Computed values

Au on Si's site next to S on Si's site in diamond cubic Si in Fd-3m (charge +1, spin 1, about C3v symmetry, nucleus: Si with 4 Si at 2.35 to 2.36 Å, 5.93 Å from the atom with the most spin, mean of 6 alike) was studied in r2SCAN on HSE06 geometries (remark: the ground state is unsure; the isotropic part lacks core polarization), where its isotropic HFCC of ²⁹Si equals -13.1 MHz and its anisotropic part b of the silicon-29 hyperfine interaction (where A∥ = a + 2b) equals -2.39 MHz.